| Crystal | Space group | Case | Theory | Result | expt. |
|---|---|---|---|---|---|
| Ti4Si | R-3m, rhombohedral | - | DFT-r2SCAN | crystallographic density Dx 4.50 g/cm^3; decomposition energy ΔEd (compound minus competing phases) 158 meV/atom; cohesive energy (E_coh) 4.95 eV per atom; Fermi-level density of states 0.24 per eV per atom | - |
| Sc2GaN3 | Pmn2_1, orthorhombic | - | DFT-r2SCAN | crystallographic density Dx 4.87 g/cm^3; decomposition energy ΔEd (compound minus competing phases) 49 meV/atom; cohesive energy (E_coh) 5.83 eV per atom | - |
| SrTiO2 | P4/nmm | - | r2SCAN+U | crystallographic density Dx 4.74 g/cm^3; decomposition energy ΔEd (compound minus competing phases) 83 meV/atom; Fermi-level density of states 0.10 per eV per atom | - |
| MnCoAsF | P21/c | - | r2SCAN+rVV10 | crystallographic density Dx 6.10 g/cm^3; decomposition energy ΔEd (compound minus competing phases) 95 meV/atom; cohesive energy (E_coh) 4.28 eV per atom; Fermi-level density of states 0.19 per eV per atom | - |
| rutile-type zirconia | P4_2/mnm, tetragonal | spin polarisation off | DFT-r2SCAN | crystallographic density Dx 5.30 g/cm^3; cohesive energy (E_coh) 7.47 eV per atom | ZrO2 (phase not stated): density = 5.68 g/cm³ (powder, 298 K), cohesive energy = 7.7 eV per atom (heat of atomization, solid oxide) |
| RuRe2O6 | P321, trigonal | - | DFT-r2SCAN | crystallographic density Dx 10.13 g/cm^3; decomposition energy ΔEd (compound minus competing phases) 62 meV/atom; cohesive energy (E_coh) 5.78 eV per atom; Fermi-level density of states 0.31 per eV per atom | - |
| SrCaAu2As2 | Pmma | - | DFT-r2SCAN | crystallographic density Dx 7.87 g/cm^3; decomposition energy ΔEd (compound minus competing phases) 10 meV/atom; cohesive energy (E_coh) 3.76 eV per atom; Fermi-level density of states 0.03 per eV per atom | - |
| CrTiF8 | P-1, triclinic | - | r2SCAN+U+rVV10 | crystallographic density Dx 3.26 g/cm^3; decomposition energy ΔEd (compound minus competing phases) 6 meV/atom | - |
| lithium metaborate | Cc, monoclinic | - | DFT-r2SCAN | crystallographic density Dx 2.89 g/cm^3; decomposition energy ΔEd (compound minus competing phases) -25 meV/atom; cohesive energy (E_coh) 5.92 eV per atom | LiBO2 (P21/c): density = 2.18 g/cm³ |
| LaAu | Pnma, orthorhombic | spin polarisation off | DFT-r2SCAN | crystallographic density Dx 10.10 g/cm^3; cohesive energy (E_coh) 4.57 eV per atom; Fermi-level density of states 0.717 per eV per atom | - |
| CuCoO3 | P-1, triclinic | - | r2SCAN+U+rVV10 | crystallographic density Dx 6.10 g/cm^3; decomposition energy ΔEd (compound minus competing phases) 111 meV/atom | - |
| ZrRuF8 | P4/mmm, tetragonal | - | r2SCAN+rVV10 | crystallographic density Dx 4.63 g/cm^3; decomposition energy ΔEd (compound minus competing phases) 212 meV/atom; cohesive energy (E_coh) 4.78 eV per atom | - |
| CdBeO2 | P4/nmm, tetragonal | - | DFT-r2SCAN | crystallographic density Dx 5.76 g/cm^3; decomposition energy ΔEd (compound minus competing phases) 288 meV/atom; cohesive energy (E_coh) 4.47 eV per atom | - |
| TlInSiF6 | Cmme, orthorhombic | - | r2SCAN+rVV10 | crystallographic density Dx 5.34 g/cm^3; decomposition energy ΔEd (compound minus competing phases) 26 meV/atom; cohesive energy (E_coh) 4.47 eV per atom | - |
| InRuO4 | Pbcn, orthorhombic | - | DFT-r2SCAN | crystallographic density Dx 6.67 g/cm^3; decomposition energy ΔEd (compound minus competing phases) 28 meV/atom; cohesive energy (E_coh) 4.69 eV per atom | - |
| ScCrTaO7 | P-1, triclinic | - | r2SCAN+rVV10 | crystallographic density Dx 5.07 g/cm^3; decomposition energy ΔEd (compound minus competing phases) 21 meV/atom; cohesive energy (E_coh) 6.40 eV per atom | - |
| TlPm4Se3 | I4/mmm | - | r2SCAN+rVV10 | crystallographic density Dx 7.79 g/cm^3; decomposition energy ΔEd (compound minus competing phases) -9 meV/atom; Fermi-level density of states 0.29 per eV per atom | - |
| rhodium diarsenide | Pa-3, cubic | spin polarisation off | r2SCAN+rVV10 | crystallographic density Dx 8.03 g/cm^3; cohesive energy (E_coh) 4.40 eV per atom; Fermi-level density of states 0.815 per eV per atom | RhAs2 (CoSb2 type, P21/c): density = 8.15 g/cm³ (X-ray density, X-ray diffraction) |
| CuGa2AsSe2 | I-4m2, tetragonal | - | DFT-r2SCAN | crystallographic density Dx 5.45 g/cm^3; decomposition energy ΔEd (compound minus competing phases) 12 meV/atom; cohesive energy (E_coh) 3.44 eV per atom | - |
| Cu5C2S | P-1, triclinic | - | DFT-r2SCAN | crystallographic density Dx 6.00 g/cm^3; decomposition energy ΔEd (compound minus competing phases) 70 meV/atom; cohesive energy (E_coh) 4.72 eV per atom; Fermi-level density of states 0.21 per eV per atom | - |
| Sr8Ti5Re3O24 | Pm-3m, cubic | - | r2SCAN+U | crystallographic density Dx 6.41 g/cm^3; decomposition energy ΔEd (compound minus competing phases) 17 meV/atom; Fermi-level density of states 0.06 per eV per atom | - |
| MgTiB2O6 | C2/c | - | r2SCAN+U | crystallographic density Dx 3.54 g/cm^3 | - |
| InGeSi | I4/mmm, tetragonal | - | DFT-r2SCAN | crystallographic density Dx 5.41 g/cm^3; decomposition energy ΔEd (compound minus competing phases) 257 meV/atom; cohesive energy (E_coh) 3.39 eV per atom; Fermi-level density of states 0.31 per eV per atom | - |
| AlTi3N5 | Pm | - | DFT-r2SCAN | crystallographic density Dx 3.97 g/cm^3; decomposition energy ΔEd (compound minus competing phases) 87 meV/atom; cohesive energy (E_coh) 6.22 eV per atom; Fermi-level density of states 0.22 per eV per atom | - |